Crystal, Method, Shortest nearest-neighbour distance across the interface [Å], Interfacial dipole [eV]
Co2FeAl (100)/MgO (100) junction, r2SCAN+rVV10, 2.01, 2.00
"ZrB2 (10-11)/MgO (100) junction, coincidence cell 2", r2SCAN+rVV10, 2.34, 1.50